compound	space group	system	functional	remark	result
zincblende zinc monosulfide	-	P-on-S substitution (P_{S}), total spin moment of 1 μB in the 0 charge state and 0 μB in the -1 charge state	DD-r2SCAN	from an extrapolated curve; such barriers missed their lab check, and real ones can be far lower	classical barrier for hole capture at charge state -1 (configuration-coordinate diagram) 0.46 eV
monoclinic hafnium(IV) oxide	-	Ta–N defect pair (Ta_{Hf}–N_{O}), O site type: 3 × Hf at mean 2.08 Å, spin polarization 0 μB at q = +2 and 1 μB at q = +1	HISS	one charge is never the lowest (negative U); a lower electronic state was found; the carrier changes its orbital on the way; one vibration describes it poorly; from an extrapolated curve; such barriers missed their lab check, and real ones can be far lower	classical electron-capture energy barrier from the crossing of the configuration-coordinate curves, initial charge +2 0.00 eV
rutile titanium(IV) oxide	P4₂/mnm	Cr-on-Ti substitution (Cr_{Ti}), total spin moment of 1 μB in the +1 charge state and 2 μB in the 0 charge state	DD-r2SCAN	a lower electronic state was found; depends on the cell's size; the host also self-traps holes; such barriers missed their lab check, and real ones can be far lower	classical barrier for hole capture at charge state 0 (configuration-coordinate diagram) 0.01 eV; non-radiative hole-capture barrier by Marcus theory, starting from charge state 0 0.01 eV
HfZrO4	Pc	Au on Hf's site, net spin 0 μB at charge -3 and 1 μB at charge -4	HSE	it has rearranged away from the named sites; one charge is never the lowest (negative U); such barriers missed their lab check, and real ones can be far lower	classical electron-capture energy barrier from the crossing of the configuration-coordinate curves, initial charge -3 0.27 eV
alpha-quartz silicon(IV) oxide	-	H–P defect pair (Hᵢ–P_{Si}), total spin moment of 0 μB in the +2 charge state and 1 μB in the +1 charge state	DD-r2SCAN	it has rearranged away from the named sites; one charge is never the lowest (negative U); the pair isn't bound at some charges; the carrier changes its orbital on the way; one vibration describes it poorly; from an extrapolated curve; such barriers missed their lab check, and real ones can be far lower	classical electron-capture energy barrier from the crossing of the configuration-coordinate curves, initial charge +2 0.03 eV; Marcus barrier height for electron trapping at the defect with charge +2 0.00 eV; non-radiative hole-capture barrier by Marcus theory, starting from charge state +1 0.01 eV
4H-SiC	P63mc	interstitial C next to interstitial H, net spin 1 μB at charge 0 and 0 μB at charge -1, in a metastable form at charge -1	HSE	such barriers missed their lab check, and real ones can be far lower	classical electron-capture energy barrier from the crossing of the configuration-coordinate curves, initial charge 0 0.01 eV; Marcus barrier height for electron trapping at the defect with charge 0 0.01 eV
InGaZnO₄ (indium gallium zinc oxide)	P2/m	W–Sn defect pair (W_{In}–Sn_{In}), cation-ordered, two In sites, one 6-fold O-coordinated at a mean 2.19 Å, the other 6-fold O-coordinated at a mean 2.19 Å, total moment 1 μB (charge +3) and 2 μB (charge +2), metastable at charge +2	HISS	the pair isn't bound at some charges; the carrier changes its orbital on the way; from an extrapolated curve; such barriers missed their lab check, and real ones can be far lower	classical electron-capture energy barrier from the crossing of the configuration-coordinate curves, initial charge +3 0.00 eV; classical barrier for hole capture at charge state +2 (configuration-coordinate diagram) 0.71 eV
beta-gallium sesquioxide	C2/m	vacancy–Hf defect pair (V_{Ga}–Hf_{Ga}), at Ga sites with 4 O neighbors (average 1.84 Å) and 4 O neighbors (average 1.84 Å), spin moment 2 μB in the 0 charge state and 1 μB in the -1 charge state	HISS	it has rearranged away from the named sites; one charge is never the lowest (negative U); from an extrapolated curve; such barriers missed their lab check, and real ones can be far lower	classical electron-capture energy barrier from the crossing of the configuration-coordinate curves, initial charge 0 0.36 eV